Calculated properties

tetragonal TiMo5Al2 [P-4m2], point defect V_Ti⁰, 32-atom simulation cell, with respect to the elemental phases | HSE06 (remark: doubtful: it includes the strain energy of another functional's geometry) | formation energy E_f 4.38 eV
Cd4Zn4S5Te3 [P3m1], neutral S vacancy (site 1 of 5), 48-atom cell, from the pure elements | r2SCAN | formation energy E_f 3.16 eV
SrAu4ZnIn [I-4m2], neutral In vacancy, 28-atom cell, from the pure elements | PBEsol | formation energy E_f 1.20 eV
Y2Pd6P3 [P31m], neutral P-on-Pd antisite (10-fold site), 33-atom cell, from the pure elements | r2SCAN | formation energy E_f 0.58 eV
TiRhCu4 [F-43m], neutral Rh vacancy, 24-atom cell, from the pure elements | PBEsol | formation energy E_f 2.59 eV
trigonal LuPtSn [P31m], point defect Pt_Sn⁰, 27-atom simulation cell, with respect to the elemental phases | PET-OMat-S (machine-learned potential) | formation energy E_f 0.18 eV
cubic Zr6PtPd [Pm-3], point defect Zr_Pd⁰, 32-atom simulation cell, with respect to the elemental phases | r2SCAN+rVV10 | formation energy E_f 2.01 eV
Mg3Ni2In2 [R-3m], neutral Ni-on-Mg antisite (14-fold site), 28-atom cell, from the pure elements | r2SCAN | formation energy E_f 0.36 eV
tetragonal Ba3InSe4Cl [I4/mcm], point defect V_Ba⁰ (14-fold site), 36-atom simulation cell, with respect to the elemental phases | N12 (remark: doubtful: it includes the strain energy of another functional's geometry) | formation energy E_f 6.30 eV
hexagonal HfZrCSb [P6_3mc], point defect C_i⁰, 32-atom simulation cell, with respect to the elemental phases | PBEsol | formation energy E_f 2.41 eV
Sr3NbTi2O9 [Cmmm], neutral O vacancy (site 4 of 4), 30-atom cell, from the pure elements | PBEsol | formation energy E_f 6.23 eV
Sc5Ir3 [P-1], neutral H interstitial, 32-atom cell, Sc-rich | r2SCAN | formation energy E_f -0.43 eV